Formula, Symmetry, System, Functional, Remark, Result
NiPdSi4, No. 166, -, GGA-PBEsol, -, density of electronic states g(E) within roughly 0.2 eV on either side of the Fermi level 0.338 states/eV per atom
TiTa2NbN4, I-4m2, on the lattice of TiTa2NbC4, LDA, -, density of electronic states g(E) within roughly 0.2 eV on either side of the Fermi level 0.488 states/eV per atom
Hf2Ge, No. 140, -, r²SCAN+D3(BJ)-ATM, -, density of electronic states g(E) within roughly 0.2 eV on either side of the Fermi level 0.348 states/eV per atom; ħω_p (directional average) 3.847 eV; ab-plane unscreened plasma frequency 2.946 eV; intraband plasma energy for polarisation parallel to the c axis 5.199 eV; direction-averaged ρλ 18.54 10⁻¹⁶ Ω m²; ρ0λ within the basal plane 28.85 10⁻¹⁶ Ω m²
Cu2TaTi, No. 187, -, WC, -, density of electronic states g(E) within roughly 0.2 eV on either side of the Fermi level 1.005 states/eV per atom; mean Fermi velocity ⟨vF⟩ 2.727 10⁵ m/s
InTi2N MAX phase, -, -, GGA-PBE, -, density of electronic states g(E) within roughly 0.2 eV on either side of the Fermi level 0.562 states/eV per atom
C54-TiSi2, -, -2% biaxial strain in the (001) plane, BLYP, -, density of electronic states g(E) within roughly 0.2 eV on either side of the Fermi level 0.394 states/eV per atom; energy relative to the unstrained structure 10.30 meV/atom; mean biaxial stress (tension positive) -5.662 GPa
BP, No. 187, -, GGA-PBE, -, density of electronic states g(E) within roughly 0.2 eV on either side of the Fermi level 0.292 states/eV per atom; mean Fermi velocity ⟨vF⟩ 14.54 10⁵ m/s
MoTaNb, No. 107, on the lattice of NbWMo, r²SCAN, -, density of electronic states g(E) within roughly 0.2 eV on either side of the Fermi level 0.833 states/eV per atom; mean Fermi velocity ⟨vF⟩ 5.490 10⁵ m/s
Ga2Se3, No. 167, -, PBE+D3, doubtful, density of electronic states g(E) within roughly 0.2 eV on either side of the Fermi level 0.021 states/eV per atom
TiH2, No. 136, -, r²SCAN, -, density of electronic states g(E) within roughly 0.2 eV on either side of the Fermi level 0.303 states/eV per atom; energy relative to the fluorite phase 208.5 meV/atom
TaAs, No. 189, -, r²SCAN, -, density of electronic states g(E) within roughly 0.2 eV on either side of the Fermi level 0.337 states/eV per atom; ħω_p (directional average) 2.440 eV; ab-plane unscreened plasma frequency 2.524 eV; intraband plasma energy for polarisation parallel to the c axis 2.262 eV; direction-averaged ρλ 28.84 10⁻¹⁶ Ω m²; ρ0λ within the basal plane 26.21 10⁻¹⁶ Ω m²
Mo2NbTa, No. 225, -, r²SCAN, -, density of electronic states g(E) within roughly 0.2 eV on either side of the Fermi level 0.608 states/eV per atom; mean Fermi velocity ⟨vF⟩ 7.613 10⁵ m/s; Hill-averaged shear modulus GH 79.15 GPa; VRH Young's modulus 213.4 GPa; C11 398.9 GPa; C12 152.0 GPa
rock-salt HfC, No. 225, -, WC, -, density of electronic states g(E) within roughly 0.2 eV on either side of the Fermi level 0.135 states/eV per atom
TaP, No. 187, -, GGA-PBEsol, -, density of electronic states g(E) within roughly 0.2 eV on either side of the Fermi level 0.147 states/eV per atom; ħω_p (directional average) 2.155 eV; ab-plane unscreened plasma frequency 1.926 eV; intraband plasma energy for polarisation parallel to the c axis 2.552 eV; direction-averaged ρλ 49.44 10⁻¹⁶ Ω m²; ρ0λ within the basal plane 57.89 10⁻¹⁶ Ω m²
TiAgGa2, P3m1, on the lattice of TiAgAl2, r²SCAN, -, density of electronic states g(E) within roughly 0.2 eV on either side of the Fermi level 0.825 states/eV per atom; mean Fermi velocity ⟨vF⟩ 2.575 10⁵ m/s; ħω_p (directional average) 3.788 eV; ab-plane unscreened plasma frequency 4.154 eV; intraband plasma energy for polarisation parallel to the c axis 2.922 eV; direction-averaged ρλ 11.65 10⁻¹⁶ Ω m²
BaGe, No. 63, -, GGA-PBEsol, -, density of electronic states g(E) within roughly 0.2 eV on either side of the Fermi level 0.323 states/eV per atom
VTiC2, No. 123, -, GGA-PBE, -, density of electronic states g(E) within roughly 0.2 eV on either side of the Fermi level 0.408 states/eV per atom; mean Fermi velocity ⟨vF⟩ 4.480 10⁵ m/s
rock-salt TaC, -, at 4 GPa, LDA, -, density of electronic states g(E) within roughly 0.2 eV on either side of the Fermi level 0.298 states/eV per atom; mean Fermi velocity ⟨vF⟩ 10.04 10⁵ m/s
Mo2Ta, No. 164, -, GGA-PBE, -, density of electronic states g(E) within roughly 0.2 eV on either side of the Fermi level 0.505 states/eV per atom; mean Fermi velocity ⟨vF⟩ 7.329 10⁵ m/s
AlPt2Ti, No. 99, -, r²SCAN, -, density of electronic states g(E) within roughly 0.2 eV on either side of the Fermi level 0.444 states/eV per atom; mean Fermi velocity ⟨vF⟩ 3.491 10⁵ m/s; Hill-averaged shear modulus GH 52.44 GPa; VRH Young's modulus 143.0 GPa; C11 204.0 GPa; C12 181.1 GPa
AlB2-type ZrB2, -, +0.5% biaxial strain in the (10-10) plane, GGA-PBEsol, -, density of electronic states g(E) within roughly 0.2 eV on either side of the Fermi level 0.103 states/eV per atom; ħω_p (directional average) 4.442 eV; direction-averaged ρλ 22.72 10⁻¹⁶ Ω m²; energy relative to the unstrained structure 0.947 meV/atom; mean biaxial stress (tension positive) 3.015 GPa
rock-salt CdTe, No. 225, -, MS2, -, density of electronic states g(E) within roughly 0.2 eV on either side of the Fermi level 0.389 states/eV per atom; mean Fermi velocity ⟨vF⟩ 5.811 10⁵ m/s
C15 YIr2, Fd-3m, -, WC, -, density of electronic states g(E) within roughly 0.2 eV on either side of the Fermi level 0.603 states/eV per atom
beta-Sn, I41/amd, +0.8% biaxial strain in the (001) plane, WC, -, density of electronic states g(E) within roughly 0.2 eV on either side of the Fermi level 0.481 states/eV per atom; mean Fermi velocity ⟨vF⟩ 12.95 10⁵ m/s; ħω_p (directional average) 9.074 eV; ab-plane unscreened plasma frequency 9.358 eV; intraband plasma energy for polarisation parallel to the c axis 8.476 eV; direction-averaged ρλ 8.384 10⁻¹⁶ Ω m²